1. zinc-blende GaAs in F-43m, B on Ga's site next to Cu on Ga's site, charge 0, atom: As with 1 B at 2.13 Å, 1 Cu at 2.40 Å and 2 Ga at 2.48 to 2.52 Å, 2.1 Å from the defect: PBEsol ΔSCF on r2SCAN geometries (remark: such values missed their lab check; the ground state's spin is unsure; one k-point can split like atoms by about 0.3 eV; less sure, as charge may have moved towards the hole) As 3d core-level binding energy shift from the defect-free crystal -0.22 eV